DFT results

Compound  Case  Method  Remark  Removal energy (at the easiest site found, with any ligands taken from the surface) [eV]
F-covered Ag(111) at a coverage of 13.9 F atoms/nm², starting from the clean surface  removal of one surface atom as Ag(g), periodic surface cell, 0.86 nm² in area  r2SCAN+rVV10  not checked against measurements; a rebuilt layer, which a real surface needn't reach; an upper bound  3.39